Computed values

Formula & Space group & Case & Functional & Calculated E$_{gap}$ [eV] \\
\hline
CaYAu₂Ge₂ & P3̄m1 & - & r²SCAN & 0.0 \\
α-AlAsO$_{4}$ & - & biaxial ε$_{∥}$ = -0.75%, (0001) plane & HSE06 & 6.3 \\